* bare (101) surface of anatase TiO2, ordered monolayer of the carboxylic acid C9H18O2 (R-COOH → RCOO* + H*, R = octyl, H* on a surface anion), molecules packed at 3.45 per nm², 2 to a cell: rev-vdW-DF2 (remark: protons moved, so the layer isn't quite the equation's product) count of tail torsion angles in the gauche state 0 per cell, mean number of surface anchoring bonds 1.5 per molecule, mean O_ads–Ti_surf bond length 2.09 angstrom
* interstitial F at the (011) twin boundary in C54 TiSi2, one solute atom per 1.13 nm², with a the shortest axis and c the longest: DFT (r2SCAN) (remark: not checked against measurements) energy of the solute at its most stable segregation site minus that at an interstitial site in bulk TiSi2 -1.11 eV
* Al7BN8 (No. 8), C incorporated on the N sublattice, chemically ordered alloy, host site 2a with 1 B/3 Al coordination, d_avg = 1.83 Å: r2SCAN with HSE06 band edges (remark: this method missed its lab check on levels) ZPL position for electron capture by a center of charge 0 3.28 eV, relaxation energy for electron capture in charge state 0 0.94 eV, average vibrational quantum for electron capture by a centre of charge 0 75 meV, Huang–Rhys factor (lower bound) for electron capture in the 0 charge state 12.5, classical activation energy for non-radiative electron capture by a centre of charge 0 1.47 eV, PL band width W(300 K) for electron capture by the 0 state 0.66 eV
* dissociation of Si2F6 into SiF3SiF2 and F in the gas phase, parent molecule: hexafluorodisilane: PBE0-D3(BJ)//ωB97X-D3(BJ) (remark: not checked against measurements) bond dissociation energy (BDE) at 0 K 6.56 eV